First-principles data

When the gas-phase dissociative electron attachment e⁻ + Hf(NMe2)(OEt) → Hf(NMe2) + OEt⁻ is calculated with r²SCAN-D4//ωB97X-D3(BJ) (remark: not checked against measurements), the thermochemical reaction threshold ΔE(0 K) is 3.36 eV.
When the H-loss channel forming Al(NCO)⁻ in DEA to gaseous AlH(NCO) is calculated with r²SCAN-D4//ωB97X-D3(BJ) (remark: not checked against measurements), the thermochemical reaction threshold ΔE(0 K) is 1.41 eV.